Crystal & Symmetry & Case & Method & Remark & Result \\
\hline
gallium(III) antimonide-I & - & v_Sb–Be_Ga center & HSE06 & the host may rearrange around Be_Ga–v_Sb(-2) & trap level E_t − E_v (0/−2) 0.56 eV; trap depth E_c − E_t (0/−2) 0.19 eV \\
HfZrO4 & Pc & Sc on Hf's site next to Y on Hf's site, an ordered alloy & HSE06 & - & trap level E_t − E_v (0/−2) 1.01 eV; trap depth E_c − E_t (0/−2) 4.57 eV \\
monoclinic zirconium(IV) oxide & - & Ta_Zr–Al_Zr center & PBE0 & the host may rearrange around Al_Zr–Ta_Zr(+2) & trap level E_t − E_v (+2/+1) 0.75 eV \\
Ru₃Al₂Si₃ & #2 & Si_Al center, site multiplicity 2, Wyckoff letter i, coordinates 0.42, 0.67, 0.06 & r2SCAN with HSE06 band edges & further charges may be stable & trap level E_t − E_v (+1/0) 0.60 eV; trap depth E_c − E_t (+1/0) 0.00 eV \\
monoclinic hafnium(IV) oxide & #14 & Y_Hf–S_O center & r2SCAN & S_O–Y_Hf(+7) may not be converged; the host may rearrange around S_O–Y_Hf(+5); S_O–Y_Hf(+5) may not be converged; a level of S_O–Y_Hf may be missing & trap level E_t − E_v (+7/+5) -0.36 eV \\
half-Heusler VRuSb & #216 & Sn_Sb center & r2SCAN with HSE06 band edges & - & trap level E_t − E_v (0/−1) 0.01 eV; trap depth E_c − E_t (0/−1) 1.16 eV \\
dibarium trisilicate & #14 & K_Ba center, on the 4e position, fractional coordinates 0.08, 0.23, 0.11 & DD-RSH-CAM & further charges may be stable & trap level E_t − E_v (0/−1) 2.73 eV; trap depth E_c − E_t (0/−1) 6.02 eV \\
Cu2HgSiTe3S & Cm & La on Hg's site & DD-RSH-CAM & - & trap level E_t − E_v (+1/0) 0.95 eV; trap depth E_c − E_t (+1/0) 0.01 eV \\
strontium yttrate & #227 & N_O center & HSE06 & - & trap level E_t − E_v (+2/+1) 1.30 eV; trap depth E_c − E_t (+2/+1) 3.97 eV; trap level E_t − E_v (+1/0) 1.40 eV; trap depth E_c − E_t (+1/0) 3.87 eV; trap level E_t − E_v (0/−1) 2.28 eV; trap depth E_c − E_t (0/−1) 3.00 eV \\
ordered Mg₀.₅Hg₀.₅O & #15 & v_Hg center & r2SCAN with HSE06 band edges & The perfect crystal gains by a distortion that a defect or a carrier set off in another calculation, so it is probably unstable at 0 K, and these numbers are for the undistorted form & trap level E_t − E_v (−1/−2) 1.60 eV; trap depth E_c − E_t (−1/−2) 1.70 eV \\
BaPt₂S₃ & #92 & F_S center, site 8b, x/a = 0.17, y/b = 0.26, z/c = 0.75 & HSE06 & further charges may be stable & trap level E_t − E_v (+1/−1) 0.96 eV; trap depth E_c − E_t (+1/−1) 1.12 eV \\
ZnIn₂TeSe₃ & #1 & Hᵢ center & HSE06 & - & trap level E_t − E_v (+1/−1) 1.48 eV; trap depth E_c − E_t (+1/−1) 0.18 eV \\